Calculated properties

Calculations on interstitial H in amorphous In-Al-Zn oxide (In:Al:Zn = 3:1:2) (154-atom sample no. 4) with HISS (remark: a learned potential made the glass; the activation energy is too high, to judge by measurements on In-Ga-Zn oxides) yield an E$_m$ (long-range, from the deepest site), q = +1 of 1.38 eV.
With r²SCAN, we obtain for H at an interstitial site in a-SnO$_2$ (S6 (156-atom structural model)) (remark: a learned potential made the glass; the activation energy is too high, to judge by measurements on In-Ga-Zn oxides) an E$_m$ (long-range, from the deepest site), q = +1 of 1.38 eV.